First-principles data

gas-phase reaction MoOF4 + SiH(OSiH3)3 → Mo(Si(OSiH3)3)(OH)F4, second reactant: a molecular model of a hydride; surface modeled: silica by transition-state theory with Eckart tunneling on ωB97M-V//ωB97X-D3(BJ) (remark: not checked against measurements) => log₁₀[k∞(100 °C)/(cm³ molec⁻¹ s⁻¹)] -45.0, log₁₀[k∞(200 °C)/(cm³ molec⁻¹ s⁻¹)] -38.8, log₁₀[k∞(300 °C)/(cm³ molec⁻¹ s⁻¹)] -34.6, log₁₀[k∞(400 °C)/(cm³ molec⁻¹ s⁻¹)] -31.6
the gas-phase insertion SiH2I2 + SiCl2 → SiHCl2SiHI2 by transition-state theory with Eckart tunneling on ωB97M-V//ωB97X-D3(BJ) (remark: this method missed its lab check on rates; may be far slower at low pressure) => log₁₀[k∞(100 °C)/(cm³ molec⁻¹ s⁻¹)] -25.7, log₁₀[k∞(200 °C)/(cm³ molec⁻¹ s⁻¹)] -23.5, log₁₀[k∞(300 °C)/(cm³ molec⁻¹ s⁻¹)] -22.0, log₁₀[k∞(400 °C)/(cm³ molec⁻¹ s⁻¹)] -21.0
NbCl5 + CH3 → NbCl4 + CH3Cl (abstraction, gas phase) by transition-state theory with Eckart tunneling on ωB97M-V//ωB97X-D3(BJ) (remark: not checked against measurements) => log₁₀[k∞(100 °C)/(cm³ molec⁻¹ s⁻¹)] -15.8, log₁₀[k∞(200 °C)/(cm³ molec⁻¹ s⁻¹)] -15.0, log₁₀[k∞(300 °C)/(cm³ molec⁻¹ s⁻¹)] -14.5, log₁₀[k∞(400 °C)/(cm³ molec⁻¹ s⁻¹)] -14.2
gas-phase ligand exchange between MoO2I2 and SiH2Cl2 to form MoH(O)2I and SiHCl2I by transition-state theory with Eckart tunneling on CCSD(T)//ωB97X-D3(BJ) (remark: not checked against measurements; its basis overbinds saddles with such heavy atoms, so the barrier is probably too low) => log₁₀[k∞(100 °C)/(cm³ molec⁻¹ s⁻¹)] -31.1, log₁₀[k∞(200 °C)/(cm³ molec⁻¹ s⁻¹)] -27.8, log₁₀[k∞(300 °C)/(cm³ molec⁻¹ s⁻¹)] -25.6, log₁₀[k∞(400 °C)/(cm³ molec⁻¹ s⁻¹)] -24.1
gas-phase reaction Al(CH3CH(CH3)O)(CH3)2 + Si(NH2)(OSiH3)3 → Al(CH3)2(NH2) + Si(OSiH3)3(OCH(CH3)2), second reactant: a molecular model of an amino group on oxide; surface modeled: silicon oxynitride by transition-state theory with Eckart tunneling on PBE0-D3(BJ)//ωB97X-D3(BJ) (remark: not checked against measurements; overstated, as the saddle lies below the reactants) => log₁₀[k∞(100 °C)/(cm³ molec⁻¹ s⁻¹)] -10.4, log₁₀[k∞(200 °C)/(cm³ molec⁻¹ s⁻¹)] -10.5, log₁₀[k∞(300 °C)/(cm³ molec⁻¹ s⁻¹)] -11.2, log₁₀[k∞(400 °C)/(cm³ molec⁻¹ s⁻¹)] -12.1
gas-phase ligand exchange MoH2Cp2 + AlCl3 → MoHCp2Cl + AlHCl2 by transition-state theory with Eckart tunneling on PW6B95-D3(BJ)//ωB97X-D3(BJ) (remark: not checked against measurements; the pair may be trapped as a complex) => log₁₀[k∞(100 °C)/(cm³ molec⁻¹ s⁻¹)] -20.2, log₁₀[k∞(200 °C)/(cm³ molec⁻¹ s⁻¹)] -17.8, log₁₀[k∞(300 °C)/(cm³ molec⁻¹ s⁻¹)] -16.7, log₁₀[k∞(400 °C)/(cm³ molec⁻¹ s⁻¹)] -16.4
gas-phase reaction Hf(CH3O)3Cp + SiH3NHSiH3 → Hf(N(SiH3)2)(CH3O)3 + CpH, second reactant: a molecular model of an imide bridge; surface modeled: silicon nitride by transition-state theory with Eckart tunneling on r2SCAN-D4//ωB97X-D3(BJ) (remark: not checked against measurements) => log₁₀[k∞(100 °C)/(cm³ molec⁻¹ s⁻¹)] -27.7, log₁₀[k∞(200 °C)/(cm³ molec⁻¹ s⁻¹)] -25.4, log₁₀[k∞(300 °C)/(cm³ molec⁻¹ s⁻¹)] -23.8, log₁₀[k∞(400 °C)/(cm³ molec⁻¹ s⁻¹)] -22.7
gas-phase ligand exchange between RhF6 and Al(CH3)3 to form Rh(CH3)F5 and Al(CH3)2F by transition-state theory with Eckart tunneling on PW6B95-D3(BJ)//ωB97X-D3(BJ) (remark: not checked against measurements; in ωB97M-V at 300 °C it's limited by collisions, so only an upper bound; one step's saddle wasn't found in DFT; overstated, as the saddle lies below the reactants; the pair may be trapped as a complex) => log₁₀[k∞(100 °C)/(cm³ molec⁻¹ s⁻¹)] -9.5, log₁₀[k∞(200 °C)/(cm³ molec⁻¹ s⁻¹)] -9.5, log₁₀[k∞(300 °C)/(cm³ molec⁻¹ s⁻¹)] -9.4, log₁₀[k∞(400 °C)/(cm³ molec⁻¹ s⁻¹)] -9.4
RhCl3 + SiH3 → RhCl2 + SiH3Cl (abstraction, gas phase) by transition-state theory with Eckart tunneling on r2SCAN-D4//ωB97X-D3(BJ) (remark: not checked against measurements; in ωB97M-V at 300 °C it's limited by collisions, so only an upper bound; a ground state's spin is unsure; needs a change of spin, so may be far slower; overstated, as the saddle lies below the reactants) => common logarithm of the second-order rate constant k∞ in cm³/(molecule·s) at 100 °C via the doublet pathway -9.4, common logarithm of the second-order rate constant k∞ in cm³/(molecule·s) at 200 °C via the doublet pathway -9.3, common logarithm of the second-order rate constant k∞ in cm³/(molecule·s) at 300 °C via the doublet pathway -9.3, common logarithm of the second-order rate constant k∞ in cm³/(molecule·s) at 400 °C via the doublet pathway -9.2
gas-phase reaction HfI4 + SiH(NH2)3 → HfHI3 + SiI(NH2)3, second reactant: a molecular model of a hydride on nitride; surface modeled: silicon nitride by transition-state theory with Eckart tunneling on PBE0-D3(BJ)//ωB97X-D3(BJ) (remark: not checked against measurements; in ωB97M-V at 300 °C it's limited by the products' separation, so only an upper bound; another of the model's groups binds in the highest saddle, which may lie too low; overstated, as the saddle lies below the reactants) => log₁₀[k∞(100 °C)/(cm³ molec⁻¹ s⁻¹)] -21.6, log₁₀[k∞(200 °C)/(cm³ molec⁻¹ s⁻¹)] -18.7, log₁₀[k∞(300 °C)/(cm³ molec⁻¹ s⁻¹)] -16.8, log₁₀[k∞(400 °C)/(cm³ molec⁻¹ s⁻¹)] -15.8
the gas-phase ligand exchange SiCl4 + SiH2I2 → SiCl3I + SiH2ClI by transition-state theory with Eckart tunneling on PW6B95-D3(BJ)//ωB97X-D3(BJ) (remark: not checked against measurements) => log₁₀[k∞(100 °C)/(cm³ molec⁻¹ s⁻¹)] -38.7, log₁₀[k∞(200 °C)/(cm³ molec⁻¹ s⁻¹)] -33.7, log₁₀[k∞(300 °C)/(cm³ molec⁻¹ s⁻¹)] -30.3, log₁₀[k∞(400 °C)/(cm³ molec⁻¹ s⁻¹)] -28.0
gas-phase reaction WCl5 + SiF(OH)(OSiH3)2 → W(OSiF(OSiH3)2)Cl4 + HCl, second reactant: a molecular model of a silanol beside a fluoride; surface modeled: silica by transition-state theory with Eckart tunneling on PW6B95-D3(BJ)//ωB97X-D3(BJ) (remark: not checked against measurements; overstated, as the saddle lies below the reactants; strong spin-orbit coupling is left out) => log₁₀[k∞(100 °C)/(cm³ molec⁻¹ s⁻¹)] -15.7, log₁₀[k∞(200 °C)/(cm³ molec⁻¹ s⁻¹)] -15.9, log₁₀[k∞(300 °C)/(cm³ molec⁻¹ s⁻¹)] -16.1, log₁₀[k∞(400 °C)/(cm³ molec⁻¹ s⁻¹)] -16.1
formation of RuHCl3(CO)2 from RuCl2(CO)2 and HCl by gas-phase oxidative addition by transition-state theory with Eckart tunneling on ωB97M-V//ωB97X-D3(BJ) (remark: this method missed its lab check on rates; may be far slower at low pressure) => log₁₀[k∞(100 °C)/(cm³ molec⁻¹ s⁻¹)] -23.1, log₁₀[k∞(200 °C)/(cm³ molec⁻¹ s⁻¹)] -21.0, log₁₀[k∞(300 °C)/(cm³ molec⁻¹ s⁻¹)] -19.5, log₁₀[k∞(400 °C)/(cm³ molec⁻¹ s⁻¹)] -18.5
the gas-phase reaction HfCl4 + cyclo[CH2SiH2CH2SiH2] → Hf(CH2SiH2CH2SiH2Cl)Cl3, second reactant: a molecular model of a carbosilane ring of two Si; surface modeled: a low-k organosilicate by transition-state theory with Eckart tunneling on r2SCAN-D4//ωB97X-D3(BJ) (remark: not checked against measurements; another of the model's groups binds in the highest saddle, which may lie too low) => log₁₀[k∞(100 °C)/(cm³ molec⁻¹ s⁻¹)] -29.0, log₁₀[k∞(200 °C)/(cm³ molec⁻¹ s⁻¹)] -26.0, log₁₀[k∞(300 °C)/(cm³ molec⁻¹ s⁻¹)] -24.1, log₁₀[k∞(400 °C)/(cm³ molec⁻¹ s⁻¹)] -22.6
gas-phase oxidative addition CoCp(CO) + CH3CH2I → Co(C2H5)CpI(CO) by transition-state theory with Eckart tunneling on PBE0-D3(BJ)//ωB97X-D3(BJ) (remark: the same calculation in ωB97M-V missed its lab check on rates; needs a change of spin, so may be far slower; may be far slower at low pressure; backside and radical paths weren't searched) => base-10 logarithm of the bimolecular rate constant in cm³ molecule⁻¹ s⁻¹ for the triplet path at 100 °C in the high-pressure limit -22.2, base-10 logarithm of the bimolecular rate constant in cm³ molecule⁻¹ s⁻¹ for the triplet path at 200 °C in the high-pressure limit -20.6, base-10 logarithm of the bimolecular rate constant in cm³ molecule⁻¹ s⁻¹ for the triplet path at 300 °C in the high-pressure limit -19.5, base-10 logarithm of the bimolecular rate constant in cm³ molecule⁻¹ s⁻¹ for the triplet path at 400 °C in the high-pressure limit -18.7
gas-phase reaction HfCpCl3 + Si(NH2)4 → Hf(NH2)CpCl2 + SiCl(NH2)3, second reactant: a molecular model of an amino group; surface modeled: silicon nitride by transition-state theory with Eckart tunneling on PW6B95-D3(BJ)//ωB97X-D3(BJ) (remark: not checked against measurements; the pair has a much lower bound form, so the molecule may stay on the site instead; another of the model's groups binds in the highest saddle, which may lie too low; overstated, as the saddle lies below the reactants) => log₁₀[k∞(100 °C)/(cm³ molec⁻¹ s⁻¹)] -15.0, log₁₀[k∞(200 °C)/(cm³ molec⁻¹ s⁻¹)] -14.8, log₁₀[k∞(300 °C)/(cm³ molec⁻¹ s⁻¹)] -15.1, log₁₀[k∞(400 °C)/(cm³ molec⁻¹ s⁻¹)] -15.4